| Formula | Symmetry | Functional | net magnetic moment μ [μB per atom] |
|---|---|---|---|
| RuCsAs | P4/nmm | DFT (PBEsol) | 0.00 |
| PaXeF9 | P-1 | r²SCAN+D4 | 0.00 |